Calculated properties

Compound  Symmetry  Case  Functional  Remark  Result
the reaction Al(dmap)* → Al* + dmap* on Ni(111)  -  dmap: 1-dimethylamino-2-propoxide  harmonic transition-state theory on optB88-vdW//rev-vdW-DF2  the same calculation in rev-vdW-DF2 missed its lab check on barriers; DFT didn't follow the whole path  log10 of the forward rate constant in s⁻¹ (200 °C) -6.3; log10 of the forward rate constant in s⁻¹ (300 °C) -3.2; log10 of the forward rate constant in s⁻¹ (400 °C) -0.9; log10 of the backward rate constant in s⁻¹ (300 °C, per site at unit coverages) 8.0
vacant O site near the interface of orthorhombic-phase Hf0.5Zr0.5O2(100) on amorphous SiO2  -  3.0 Å into the amorphous SiO2 from interface 1, at a site bonded to 2 Si  hybrid DFT (HSE06)  one site in one model  net spin moment (charge state +2) 0.00 μB; shortest distance across the vacancy, Si-Si (charge state +2) 4.66 Å
reaction CH3C(C)CHC(CH3)CHO* + O* → CH3C(C)CC(CH3)CHO* + OH* on the Ru(10-11) surface  -  -  rev-vdW-DF2  -  C-H distance in the transition state (breaking bond) 1.45 Å; H-O distance in the transition state (forming bond) 1.18 Å; magnitude of the transition state's imaginary frequency (rigid slab) 1250 cm-1; net Bader charge on the adsorbate in the transition state -1.71 e; zero-point correction to the forward barrier -0.15 eV
W (tungsten)  #229  (112) CTB  DFT (r2SCAN)  rough  expansion normal to the fault 0.09 Å
GaCl3 adsorbed on the α-quartz SiO2 (0001) surface (9.7 geminal silanols nm⁻²)  -  coverage 0.70 per nm², intact  rev-vdW-DF2//r2SCAN+rVV10  the same calculation in r2SCAN+rVV10 missed its lab check; counts from the monomer, though the vapour can be largely dimers  adsorption energy (negative if bound) -1.01 eV
o-phase Hf0.5Zr0.5O2(100) on an amorphous Al2O3 layer  -  Al atom (bonded to 5 O at 1.81 to 1.98 Å; 2.3 Å into the amorphous Al2O3 from the interface) in a stack  PBEsol ΔSCF on HSE06 geometries  atoms' shifts narrowly missed their lab check; one small model of the interface; the alloy is an ordered stand-in; the frozen core made Al's shifts 12% off in test molecules  core-level Al 2p binding-energy shift (relative to the mean line inside the amorphous Al2O3) 0.50 eV; initial-state part of the Al 2p shift (relative to the mean line inside the amorphous Al2O3) 0.62 eV; final-state (screening) part of the Al 2p shift (relative to the mean line inside the amorphous Al2O3) -0.12 eV
Ir  Fm-3m  jump of one solute Fe atom into a neighboring Ir vacancy, 2.72 Å jump with fractional vector 0, 0.5, 0.5  RPBE + a wind-force scattering model  the same calculation in r2SCAN missed its lab check; its sign is often wrong in transition metals  electron-wind coefficient K, the wind's effective charge times the resistivity (negative if pushed along the electron flow) (current along the jump) 72 μΩ cm
near-interface N_O after H addition in a stack of amorphous Al2O3 on (001)-oriented bixbyite In2O3  -  0.1 Å into the bixbyite In2O3 from interface 1  DFT (r2SCAN)  one site in one model; a metastable level in HSE06; the passivant doesn't stay bonded at the defect; includes a wider rearrangement of the stack; the same calculation in HSE06 missed its lab check  transition level above valence band of bixbyite In2O3 (+4/+3) 0.38 eV; transition level above valence band of bixbyite In2O3 (+3/+2) 0.65 eV; transition level above valence band of bixbyite In2O3 (+2/+1) 0.47 eV
single Co adatom at a square-microfacet (A-type) step on the Cu(111) surface  -  -  transition-state theory on r2SCAN+rVV10  this method missed its lab check on barriers; the prefactor is assumed, and may be tenfold off  rate per path of descending the step by exchange (25 °C) 830000 s⁻¹; rate per path of descending the step by exchange (100 °C) 1.5e+07 s⁻¹; rate per path of descending the step by exchange (250 °C) 4.2e+08 s⁻¹; rate per path of descending the step by exchange (400 °C) 2.6e+09 s⁻¹
4H-silicon carbide  #186  Be at the C position, 4H polytype, quasi-cubic (k) C site, charge -2, no free-carrier scattering, averaged over directions  PBEsol (partly with r2SCAN force constants) + T-matrix and Boltzmann transport  the same calculation in r2SCAN missed its lab check on dopants that give free carriers; the defect's scattering is probably a little low; the change in the bonds probably reaches beyond the atoms calculated  threshold defect concentration (lowering the lattice thermal conductivity at 300 K by 10%) 1e+19 cm⁻³; threshold defect concentration (lowering the lattice thermal conductivity at 300 K by 50%) 1.7e+20 cm⁻³
gas-phase dissociative ionization e⁻ + Ga(EtCp) → Ga⁺ + EtCp + 2 e⁻  -  -  B2GP-PLYP-D3(BJ)//ωB97X-D3(BJ)  not checked against measurements  thermochemical threshold energy at 0 K 9.61 eV
bare Mo(110)  -  reaction Mo(PhEt)2 → C16H19Mo* + H* (by C-H scission; Mo(PhEt)2 = bis(ethylbenzene)molybdenum) at a full inhibitor layer of (dimethylamino)trimethylsilane (bound by SiMe3(NMe2) → SiC5H14N* + ½ H2; 2.0 per nm²), 1.54 nm² cell, gas at 10 Pa  transition-state theory on rev-vdW-DF2//r2SCAN+rVV10  not checked against measurements; a structure isn't fully relaxed; an unconfirmed saddle; with estimated vibrations  log10 of the reaction probability per collision (250 °C) -10.6